Computed values

[LAK on r2SCAN geometries] a-InGaZnO (In:Ga:Zn = 2:1:2), In atom (neighbours O at 2.11, 2.13, 2.18, 2.20 and 2.24 Å; H at 1.90 Å; nearest metal Zn at 2.84 Å; 1.9 Å from the defect) at two interstitial H from a split H2 (charge 0; as one H on metal and a hydroxyl; the metals nearest to either H are In at 1.9 Å, Zn at 2.4 Å, Zn at 2.4 Å, Zn at 2.5 Å and Zn at 2.5 Å) (remark: such values missed their lab check, which had only other elements; a learned potential made the glass): ¹¹⁵In C_Q = 156 MHz, electric-field-gradient (EFG) asymmetry η = 0.34
[HSE06 on r2SCAN geometries] a-InGaZnO (In:Ga:Zn = 2:1:3), Zn atom (bonded to 4 O at 1.90 to 2.00 Å), defect-free, quenched sample 6 (remark: such values missed their lab check; a learned potential made the glass): nuclear quadrupole coupling constant C_Q of ⁶⁷Zn = -20.1 MHz